Calculated properties

near-interfacial O_i defect in an a-ZrO2/a-Al2O3 stack (amorphous ZrO2 layer, 5.3 Å away from interface 1, bonded to 3 zirconium atom(s) when the charge is +2 and 3 when it is -2) was studied in HSE06 (remark: one site in one model; a metastable level; the glass itself may hold the carrier; its depth differs with its charge; this method missed its lab check; includes rebonding), where its vertical level above valence band of amorphous ZrO2 (charge +1 to 0) equals 2.99 eV, its relaxation energy after the vertical transition (charge +1 to 0) equals 2.52 eV and its mass-weighted displacement ΔQ between the charge states (+1/0) equals 14.8 amu^½ Å.